DFT results

* amorphous phase of In-Ga-Zn-O with 1:4:1 cation stoichiometry, Ga atom (bonded to 4 O; 3.47 Å from the defect) at interstitial H (charge -1; as a hydroxyl; nearest metals Ga at 2.4 Å, Zn at 2.4 Å, Ga at 2.5 Å, Ga at 2.5 Å and In at 2.8 Å): DFT-r2SCAN (remark: such values missed their lab check; a learned potential made the glass; metals trap two of the electrons, and in HSE06 such forms are almost never as stable as charge +1) gallium-71 quadrupolar coupling C_Q -18.3 MHz, quadrupole asymmetry parameter η 0.30
* amorphous gallium zinc oxide with an atomic Ga:Zn ratio of 5:1, Ga atom (with a share of the trapped electrons; neighbours O at 1.84, 1.91 and 1.95 Å; nearest metal Ga at 2.39 Å; 2.47 Å from the defect) at interstitial H (charge -1; as a hydroxyl; nearest metals Ga at 2.3 Å, Ga at 2.5 Å, Ga at 2.6 Å, Zn at 2.7 Å and Ga at 2.9 Å): DFT-r2SCAN (remark: such values missed their lab check; a learned potential made the glass; metals trap two of the electrons) gallium-71 quadrupolar coupling C_Q -31.5 MHz, quadrupole asymmetry parameter η 0.70
* amorphous phase of In-Ga-Zn-O with 2:3:1 cation stoichiometry, Ga atom (bonded to 5 O; 3.98 Å from the defect) at an O vacancy holding one H (charge +1; as H on metal; the missing O was bonded to 1 In, 1 Ga and 1 Zn; nearest metals In at 1.7 Å, Zn at 2.1 Å, Ga at 2.4 Å, In at 3.2 Å and In at 3.4 Å): LAK on r2SCAN geometries (remark: such values missed their lab check; a learned potential made the glass; includes a lasting rearrangement of the glass; the sign means little, as η is near 1) gallium-71 quadrupolar coupling C_Q -19.3 MHz
* amorphous gallium zinc oxide with an atomic Ga:Zn ratio of 2:1, Ga atom (bonded to 4 O at 1.82 to 1.86 Å) (the lower in coupling of 2 such), defect-free quenched configuration #3: LAK on r2SCAN geometries (remark: such values missed their lab check; a learned potential made the glass) gallium-71 quadrupolar coupling C_Q 10.4 MHz
* amorphous indium gallium oxide with an atomic In:Ga ratio of 1:5, Ga atom (bonded to 5 O; 2.76 Å from the defect) (the lower in coupling of 2 such) at interstitial H (charge -1; as a hydroxyl; nearest metals Ga at 2.6 Å, Ga at 2.6 Å, Ga at 2.8 Å, Ga at 2.8 Å and In at 3.0 Å): HSE06 on r2SCAN geometries (remark: such values missed their lab check; a learned potential made the glass; the structure isn't a minimum in HSE06; metals trap two of the electrons, and in HSE06 such forms are almost never as stable as charge +1; includes a lasting rearrangement of the glass) gallium-71 quadrupolar coupling C_Q -18.7 MHz
* amorphous In-Ga oxide (In:Ga = 1:2), Ga atom (bonded to 5 O; to 4 O without the defect; 2.71 Å from the defect) at an O vacancy holding two H (charge +2; as one H on metal and a hydroxyl; the missing O was bonded to 3 Ga; nearest metals Ga at 1.8 Å, Ga at 2.3 Å, Ga at 2.7 Å, Ga at 3.0 Å and Ga at 3.0 Å): LAK on r2SCAN geometries (remark: such values missed their lab check; a learned potential made the glass) gallium-71 quadrupolar coupling C_Q 19.7 MHz
* amorphous gallium zinc oxide with an atomic Ga:Zn ratio of 1:1, Ga atom (with a share of the trapped electrons; neighbours O at 1.94, 1.94 and 1.96 Å; nearest metal Zn at 2.41 Å; 3.87 Å from the defect) at interstitial H (charge -1; as a hydroxyl; nearest metals Zn at 2.4 Å, Ga at 2.5 Å, Ga at 2.6 Å, Zn at 2.6 Å and Ga at 2.9 Å): LAK on r2SCAN geometries (remark: such values missed their lab check; a learned potential made the glass; metals trap two of the electrons) gallium-71 quadrupolar coupling C_Q -26.3 MHz, quadrupole asymmetry parameter η 0.69
* glassy Ga₂O₃, Ga atom (bonded to 4 O at 1.84 to 1.89 Å) (the lower in coupling of 2 such), defect-free quenched configuration #7: r2SCAN with semicore states (remark: such values missed their lab check; a learned potential made the glass) gallium-71 quadrupolar coupling C_Q -5.9 MHz